DFT results

crystal & space group & method & result \\
\hline
Sn2Si3Ge5 & R3m, rhombohedral & HSEsol & calculated band gap 0.2 eV \\
La3ScO6 (lanthanum scandium oxide) & R3, rhombohedral & PBE0 & calculated smallest direct gap 5.956 eV \\